First-principles data

compound; space group; system; functional; remark; result
In2GaTeSe2; Cm; 2D slab, 1-layer-thick film; GW (G₀W₀@r2SCAN); -; calculated electronic band gap 2.95 eV
V8Ir (110); I4/mmm; 6.3 Å thick film; r²SCAN; -; electronic density of states near the Fermi level (within about 0.2 eV) 1.175 states/eV per atom
Ba4Mg3Ag (110); P4/mmm; 14.8 Å thick film; HISS; -; electronic density of states near the Fermi level (within about 0.2 eV) 0.808 states/eV per atom
V2IrC (11-20); R3m; 8.5 Å thick film; r2SCAN+D3(BJ)-ATM+SOC; -; work function 4.20 eV
FeSi-type TcSi; -; neutral V_Si center, Tc-rich limit, 32-atom supercell; HSE06; doubtful: it includes the strain energy of another functional's geometry; formation enthalpy 2.55 eV
IrAl3; Pnma; Ge_Al center (site 1 of 2), substitution level 1/24; PBEsol; -; "a-axis lattice constant 7.033 Å; lattice constant b 7.622 Å; cell parameter along the c axis 4.737 Å; doped-site bond distance d_avg, averaged over the 3 nearest neighbours 2.593 Å; ΔV/V (per-atom volumes) 0.382 %"
Cu2SnP2; P-3m1; -; SOGGA; -; electronic density of states near the Fermi level (within about 0.2 eV) 0.427 states/eV per atom
Hg5ZnS6; P3m1; neutral V_S center (site 2 of 6), 36-site supercell; HSE06; -; "calculated widest band gap in the vicinity of the Fermi level 0.963 eV; calculated gap between the highest occupied and lowest unoccupied levels 0.963 eV"
BaFeN3; C2/m; -; r²SCAN; -; average volume per atom 19.0 Å3/atom
VW3Cr4; P4/mmm; (110) surface, 4.2 Å film; HSEsol; doubtful: it includes the strain energy of another functional's geometry; γ_surf 3.86 J m-2
Y3Pt2Ni; P4/mmm; -; MACE-MPA-0 (machine-learned potential); -; average volume per atom 20.9 Å3/atom
Bi2Sb2Se3Te3; -; S_Se center (3-fold site) in a sheet, substitution level 1/6; r²SCAN; -; "a-axis lattice constant 4.205 Å; lattice constant b 7.266 Å; thickness between the outermost atoms 7.684 Å; doped-site bond distance d_avg, averaged over the 3 nearest neighbours 2.717 Å; per-atom area change ΔA/A0 -0.508 %"
Ca8Mg2Rh; C2/m; -; r²SCAN; -; "a-axis lattice constant 19.03 Å; lattice constant b 5.781 Å; cell parameter along the c axis 7.241 Å; volumetric mass density 2.105 g/cm3; mean nearest-neighbor separation 3.111 Å; conventional unit cell angle β 110.7 deg"
RuPt2; I4/mmm; -; r²SCAN; -; electronic density of states near the Fermi level (within about 0.4 eV) 1.293 states/eV per atom
Y4Se3S; Pm-3m; neutral V_S center, 32-site supercell; MS1; -; electronic density of states near the Fermi level (within about 0.4 eV) 0.486 states/eV per atom
VPt3S2Se6; -; Rh_Pt center (site 3 of 3) in a sheet, x_Rh = 11.1%; PBEsol; -; ionization potential (IP) 5.09 eV
AgSe2O5; P-1; Cd_Ag center, substitution level 1/4; rVV10; doubtful; "total spin moment per cell 1 μ_B; highest spin moment of any atom 0.299 μ_B"
lanthanum(III) oxide (0001); R-3c; 7.7 Å thick film; PBEsol; -; ionization potential (IP) 3.34 eV
Au5Cu4Ge (110); P4/mmm; 4.4 Å thick film; HSE06; -; electronic density of states near the Fermi level (within about 0.2 eV) 0.298 states/eV per atom
Hf4SSe5Te2; P3m1; -; HSE06+D3(BJ); -; electronic density of states near the Fermi level (within about 0.4 eV) 0.118 states/eV per atom
BaIrNiZn (11-20); R3m; 6.4 Å thick film; r²SCAN; doubtful: the cells may differ in a second way, such as a distortion that only some of them made, so their differences needn't come from the stated change; "mean nearest-neighbor separation 2.530 Å; film thickness (nucleus to nucleus) 5.070 Å; shortest interatomic distance 2.354 Å"
Ge3Si3C2; Pmm2; neutral V_Si center (site 1 of 3), 32-site supercell; GFN1-xTB (tight binding); -; electronic density of states near the Fermi level (within about 0.4 eV) 0.152 states/eV per atom
Cs2IrCl4Br2 (100); I4/mmm; 14.8 Å thick film; LDA; -; "electronic density of states near the Fermi level (within about 0.2 eV) 0.919 states/eV per atom; electron spin polarization in an energy window around EF -59.98 %; highest spin moment of any atom 0.593 μ_B"
CaPt3PdB; P6/mmm; neutral V_B center, supercell size: 36 atoms, reference: pure elements; HSE06; doubtful: it includes the strain energy of another functional's geometry; formation enthalpy 1.38 eV